Simulation summary

With transition-state theory on optB88-vdW//r2SCAN+rVV10, we obtain for the reaction O-H* + MoCl5 → O-MoCl4* + HCl at a full inhibitor layer of benzoic acid (bound by PhCOOH + OH* → C7H5O2* + H2O; 3.4 per nm²), less one molecule per cell, on non-crystalline SiO2 with 4.1 surface OH groups per square nanometer (surface cell area 1.45 nm², p = 10 Pa) (remark: not checked against measurements; one patch of a glass that a learned potential made; the slab has a lower form; with estimated vibrations) a lg(r_net / s⁻¹) per site, competing pathways excluded, T = 250 °C of -4.2, a lg(r_net / s⁻¹) per site, competing pathways excluded, T = 400 °C of -3.4 and a lg(r_net / s⁻¹) per site, competing pathways excluded, T = 550 °C of -3.0.
Calculations on the reaction [C4H7O2]* + Ru(EtCp)2 → EtCp* + [C4H7O2]Ru(EtCp)* (Ru(EtCp)2 = bis(ethylcyclopentadienyl)ruthenium) at a full inhibitor layer of butanoic acid (bound by nPrCOOH → C4H7O2* + ½ H2; 5.6 per nm²) on bare TiN(100) (1.78 nm² cell, gas at 10 Pa) with transition-state theory on optB88-vdW//r2SCAN+rVV10 (remark: not checked against measurements; from a constrained structure, not a true saddle; the final products' energy is unknown; with estimated vibrations) yield a lg(r_net / s⁻¹) per site, competing pathways excluded, T = 150 °C of -87.7, a lg(r_net / s⁻¹) per site, competing pathways excluded, T = 250 °C of -71.1 and a lg(r_net / s⁻¹) per site, competing pathways excluded, T = 350 °C of -59.8.
With transition-state theory on r2SCAN+rVV10, we obtain for the reaction O-H* + SiH3(nBu) → O-SiH2(nBu)* + H2 (SiH3(nBu) = butylsilane) on amorphous HfO2 with 6.7 OH per nm² (1.19 nm² cell, gas at 10 Pa) (remark: this method missed its lab check on sticking probabilities; a lower path may exist; one patch of a glass that a learned potential made) a lg(r_net / s⁻¹) per site, competing pathways excluded, T = 150 °C of -5.1, a lg(r_net / s⁻¹) per site, competing pathways excluded, T = 250 °C of -4.6, a lg(r_net / s⁻¹) per site, competing pathways excluded, T = 350 °C of -4.2 and a lg(r_net / s⁻¹) per site, competing pathways excluded, T = 450 °C of -3.9.
With transition-state theory on rev-vdW-DF2//r2SCAN+rVV10, we obtain for the reaction [C8H18O3P]H* + HfCl4 → [C8H18O3P]HfCl3* + HCl at a full inhibitor layer of octylphosphonic acid (bound by OctPO3H2 → PC8H18O3* + ½ H2; 5.4 per nm²) on W (110), bare (surface cell area 1.48 nm², p = 10 Pa) (remark: not checked against measurements; from a constrained structure, not a true saddle; the final products' energy is unknown; with estimated vibrations) a lg(r_net / s⁻¹) per site, competing pathways excluded, T = 150 °C of -51.4, a lg(r_net / s⁻¹) per site, competing pathways excluded, T = 250 °C of -41.9 and a lg(r_net / s⁻¹) per site, competing pathways excluded, T = 350 °C of -35.4.